Q: What does r2SCAN+rVV10 give for a Be(Ga) center in ordered Ga0.5Al0.5Sb [No. 115] (atomically ordered alloy)?
A: The Bader charge of the Be atom (defect charge -1) is 1.48 e.